formula & space group & case & functional & static dielectric constant \\
\hline
monoclinic Ac1 Ga1 Li2 S1 Se3 & Cm, no. 8 & - & DFT (r2SCAN) & 13.2 \\
rhombohedral Bi2 Ca1 O6 Sn1 & R3, no. 146 & under uniaxial strain of +1% in the [11-20] direction, other dimensions fixed & DFT-PBEsol & 36.6 \\